Computed values

r²SCAN+rVV10 run on Ho7PtI12 in R-3, (11-20) surface, ending in I over I, from the bulk band edges (remark: 4f levels left out) finished: ionization potential = 3.72 eV
DFT-HSE06 run on NaLaNiWO6 in P21/m, (100) surface, ending in 2 O over O and Na, from the bulk band edges finished: ionization potential = 7.07 eV
DFT-r2SCAN run on tetragonal zinc orthotitanate, (100) facet, top layer a half layer of Zn, then 2 O, from the bulk band edges finished: ionization potential = 5.73 eV
DFT-r2SCAN run on cubic GdPtSb in F-43m, (110) facet, top layer GdPtSb, then GdPtSb, from the bulk band edges finished: ionization potential = 3.67 eV
DFT-r2SCAN run on tetragonal Hf2Pd2InSb in I-42d, (101) facet, top layer HfSb, then Pd, from the bulk band edges finished: ionization potential = 4.18 eV
DFT-r2SCAN run on LiTiO(PO4) in Pnma, (001) surface, ending in half a plane of O over Ti, O, P, O, Li2O2, O, P, O, Ti and 4 O, from the bulk band edges finished: ionization potential = 6.89 eV
DFT-HSE06 run on monoclinic C14H16CdN2O6S in C2/c, (100) facet, top layer 2 H, then C2H, H and H, from the bulk band edges finished: ionization potential = 5.64 eV
DFT-HSE06 run on orthorhombic europium(II) borohydride in Pbcn, (001) facet, top layer H, then H, from the bulk band edges finished: ionization potential = 5.82 eV
DFT-HSE06 run on rock-salt strontium telluride in Fm-3m, (110) facet, top layer SrTe, then SrTe, from the bulk band edges finished: ionization potential = 4.93 eV
r²SCAN+rVV10 run on trigonal BaCa2Se3 in P-3m1, (10-11) facet, top layer a half layer of Se, then Ca, Se and Ba, from the bulk band edges finished: ionization potential = 5.04 eV
DFT-HSE06 run on chalcopyrite BeSiAs2 in I-42d, (001) facet, top layer a half layer of As, then BeSi, from the bulk band edges finished: ionization potential = 5.83 eV
DFT-r2SCAN run on orthorhombic Zn2SnGeN4 in Pmn21, (120) facet, top layer ZnN, then Sn, N and ZnN, from the bulk band edges finished: ionization potential = 5.17 eV
r²SCAN+U run on Zn2WO4 in C2/c, (110) surface, ending in Zn over O, from the bulk band edges finished: ionization potential = 4.24 eV
DFT-HSE06 run on orthorhombic Pr3NbO7 in Cmcm, (101) facet, top layer a half layer of O, then O and O, from the bulk band edges (remark: 4f levels left out) finished: ionization potential = 6.98 eV
DFT-HSE06 run on BaAu2O4 in I41/a, (001) surface, ending in half a plane of Au over 2 O, from the bulk band edges finished: ionization potential = 6.51 eV
DFT-r2SCAN run on TlFe2S2 in Cmcm, (041) surface, ending in Tl over S, from the bulk band edges finished: ionization potential = 3.62 eV
DFT-HSE06 run on FeSbO2F2 in C2/c, (301) surface, ending in FeSbO2F2 over FeSbO2F2, from the bulk band edges finished: ionization potential = 7.52 eV
DFT-HSE06 run on orthorhombic Ag(AsF6)F in Pnma, (001) facet, top layer 2 F, then F, As (out of AsF2), F, 2 F (out of AsF2) and F, from the bulk band edges (remark: The electron affinity lies outside the usual range, so it may be wrong) finished: ionization potential = 12.05 eV
DFT-HSE06 run on β-tellurium dioxide, (010) facet, top layer O, then Te, O and O, from the bulk band edges finished: ionization potential = 7.46 eV
r²SCAN+U run on TiVO4 in C2/m, (001) surface, ending in O over VO, from the bulk band edges finished: ionization potential = 7.03 eV
DFT-r2SCAN run on La2N2Se in C2/c, (001) surface, ending in half a plane of Se over La, from the bulk band edges finished: ionization potential = 2.46 eV
DFT-r2SCAN run on tetragonal Ba2YCu3O6 in P4/mmm, (103) facet, top layer O, then O and O, from the bulk band edges finished: ionization potential = 4.37 eV
DFT-HSE06 run on trigonal ZrP2O6F2 in P-3m1, (0001) facet, top layer F, then P, from the bulk band edges finished: ionization potential = 9.19 eV
r²SCAN+rVV10 run on monoclinic BaCaGeS4 in P21/m, (010) facet, top layer a half layer of S, then BaCaGeS2 and 2 S, from the bulk band edges finished: ionization potential = 6.10 eV